DFT results

SCAN predicts that a sheet of HfZrSeS2O3 (remark: doubtful: it includes the strain energy of another functional's geometry) has an alloy formation energy referenced to the corresponding HfZrSeS₅ and HfZrSeO₅ sheets of 141.4 meV atom⁻¹.